transition-state theory on optB88-vdW//r²SCAN+rVV10 gives tetrakis(dimethylamido)hafnium adsorbed on a full inhibitor layer of butyl(dimethylamino)dimethylsilane (bound by SiMe2(nBu)(NMe2) + H* → SiC6H15* + C2H7N; 2.1 per nm²), less one molecule per cell, on amorphous SiO2 with 4.1×10¹⁴ OH/cm² (simulation cell cross-section 1.45 nm²) (remark: not checked against measurements; one patch of a glass that a learned potential made; the slab has a lower form; with estimated vibrations) a kB T² d ln k_des/dT for molecular desorption at 250 °C of 1.33 eV, a common logarithm of k_des in s⁻¹ for the molecularly adsorbed species leaving intact at 150 °C of 3.2, a common logarithm of k_des in s⁻¹ for the molecularly adsorbed species leaving intact at 250 °C of 6.3 and a common logarithm of k_des in s⁻¹ for the molecularly adsorbed species leaving intact at 350 °C of 8.3.
transition-state theory on HSE06-D3(BJ)//r²SCAN+rVV10 predicts that 1-hexene adsorbed on a-Si3N4 with 4.3 NH2/nm² and 4.3 NH/nm² (simulation cell cross-section 1.16 nm²) (remark: not checked against measurements; one patch of a glass that a learned potential made; the slab has a lower form) has a kB T² d ln k_des/dT for molecular desorption at 250 °C of 0.68 eV, a common logarithm of k_des in s⁻¹ for the molecularly adsorbed species leaving intact at 150 °C of 8.7, a common logarithm of k_des in s⁻¹ for the molecularly adsorbed species leaving intact at 250 °C of 10.2, a common logarithm of k_des in s⁻¹ for the molecularly adsorbed species leaving intact at 350 °C of 11.3 and a common logarithm of k_des in s⁻¹ for the molecularly adsorbed species leaving intact at 450 °C of 12.0.
transition-state theory on optB88-vdW//r²SCAN+rVV10 gives bis(acetylacetonato)dicarbonylruthenium adsorbed on a full inhibitor layer of aniline (bound by aniline → C6H6N* + ½ H2; 1.9 per nm²), less one molecule per cell, on bare Ru(0001) slab (simulation cell cross-section 1.57 nm²) (remark: not checked against measurements; with estimated vibrations) a kB T² d ln k_des/dT for molecular desorption at 250 °C of 2.73 eV, a common logarithm of k_des in s⁻¹ for the molecularly adsorbed species leaving intact at 150 °C of -12.2, a common logarithm of k_des in s⁻¹ for the molecularly adsorbed species leaving intact at 250 °C of -5.9 and a common logarithm of k_des in s⁻¹ for the molecularly adsorbed species leaving intact at 350 °C of -1.7.